First-principles data

With PET-OMat-S (machine-learned potential), we obtain for GaSiO3 in #162 a bulk elastic modulus of 137 GPa. Calculations on Rb2InBiI6 in #146 with optB88-vdW (remark: without LO-TO splitting) yield a highest phonon wavenumber at q = 0 (without LO–TO splitting) of 105 1/cm. With MACE-MPA-0 (machine-learned potential), we obtain for SnPb4SeTe4 in #12 a mean atomic volume of 34 Å³ per atom. With PET-MAD-S 1.6 (machine-learned potential), we obtain for MoRuGe in #187 (remark: without LO-TO splitting) a highest phonon wavenumber at q = 0 (without LO–TO splitting) of 252 1/cm.